Calculated properties

Q: What does HISS give for Sb1 Sc2 Se1 (Pnma)?
A: The density of states N(E) averaged over approximately EF ± 0.4 eV is 0.358 states/eV per atom.

Task: estimate the MS-B86bl result for S substituting for N (site 3 of 4) in Ta3Nb4C3N4 (P3m1) (25% S).
Answer: density of states N(E) averaged over approximately EF ± 0.4 eV 0.391 states/eV per atom

Task: estimate the PBEsol result for Pt_Pd (site 2 of 4) in Pd9 W1 Zn2 (P4/mmm) (1 in every 36 substituted).
Answer: density of states N(E) averaged over approximately EF ± 0.4 eV 0.684 states/eV per atom

Task: estimate the r2SCAN+D4+SOC result for Ga2 In4 P1 Sb5 (C2).
Answer: density of states N(E) averaged over approximately EF ± 0.4 eV 0.499 states/eV per atom